DFT results

r2SCAN+rVV10 run on GeS₂ glass, one HCl molecule, at the top of the barrier in one periodic cell's bottleneck, closest contact 2.01 Å between H of the gas and S of the glass, opening centred 2.37 Å from the nearest atom of the undisturbed structure (remark: a learned potential made the glass; for the intact gas, which may also react with the glass) finished: highest harmonic frequency of the guest (host atoms fixed) = 2250 cm^-1, 2nd largest harmonic wavenumber of the guest species with the host immobilized = 560 cm^-1, 3rd highest guest harmonic frequency in the frozen-host approximation = 510 cm^-1, 4th highest guest harmonic frequency in the frozen-host approximation = 190 cm^-1, 5th highest guest harmonic frequency in the frozen-host approximation = 110 cm^-1
r2SCAN on r2SCAN+rVV10 geometries run on Hf₂Si₂O₅N₂ glass, one N2 molecule, deepest energy well in a single cell, centered 2.4 Å from the closest atom of the undisturbed matrix, with a closest contact of 2.51 Å between N and Hf (remark: not checked against measurements; a learned potential made the glass) finished: solution energy (relative to the free gas, negative if bound) = 0.38 eV